hydroxyl-covered monoclinic HfO2(-111) with OH densities of 2.3 nm⁻² (terminal) and 2.3 nm⁻² (bridging), Cl atom (bonded to Nb, and to Hf of the surface; Cl-Nb 2.51 Å, Cl-surface Hf 2.61 Å) of intact adsorbed NbCl5, coverage 0.76 × 10¹⁴ cm⁻²; r²SCAN on r²SCAN+rVV10 geometries (remark: a bond of the surface opens); net Bader charge of the chlorine atom in the ground state -0.61 e; q_Bader(Cl) with the core hole (hole charge included) 0.03 e; number of electrons gained by the adsorbate on core-hole formation from Bader analysis, which overestimates the charge transfer 0.19
α-cristobalite SiO2(101) with 4.9 NH2 per nm², Si atom (in Cl5Si2; bonded to 2 Cl and Si, and to N of the surface) of the adsorbed product of the step N-H* + Si2Cl6 → N-Si(SiCl3)Cl2* + HCl (SiCl3 = trichlorosilyl), coverage 0.61 per nm²; r²SCAN ΔSCF on r²SCAN+rVV10 geometries (remark: not checked against measurements; one of several forms of this termination; the surface is metastable, as it has a lower form; the product may have lower forms); ΔEB(Si 2p3/2) relative to Si coordinated by 3 Cl and one Si in Si2Cl6 gas -2.11 eV; Si 2p3/2 BE shift due to initial-state effects (ref. Si bound to 3 Cl and Si in Si2Cl6 vapour) -1.50 eV; core-hole screening contribution to the Si 2p3/2 binding energy shift with respect to Si bound to 3 Cl and another Si in gaseous Si2Cl6 -0.61 eV